DFT results

Formula & Case & Theory & Remark & Result \\
\hline
a-SiO$_2$ (4.1 OH/nm²) & etch step (*O)SiF3 + FNO(g) → *ONO + SiF4(g) (FNO breaking the last Si-O back bond; once the site has reacted with 2 HF), reaction site: Si, initial bonds to F: 1.56, 1.57 and 1.57 Å, to O: 1.60 Å, bond broken: 1.60 Å, cell area: 1.45 nm² & r2SCAN+rVV10 & this method missed its lab check on barriers; a lower path may exist; one patch of a glass that a learned potential made; one site of one small amorphous model; the surface is metastable, as it has a lower form & activation barrier (from the adsorbed state) 0.35 eV; transition-state energy (relative to the separated reactants) -0.10 eV; reverse barrier (from an intermediate) 0.41 eV; overall barrier (largest rise from any state to a later one, desorption included) 0.54 eV \\
clean vicinal Si(001)-2×1 with rebonded SB steps & reaction AsH3(g) → AsH2* + H* (dissociative adsorption) at two neighbouring rebonded atoms at a step's foot (bare Si and bare Si), 4.73 nm² slab cell & HSE06-D3(BJ)//r2SCAN+rVV10 & r2SCAN+rVV10 missed its lab check on barriers; the steps were kept buckled, though a level form with spins is lower in some methods & activation barrier (from the adsorbed state) 0.15 eV; transition-state energy (relative to the separated reactants) -0.44 eV \\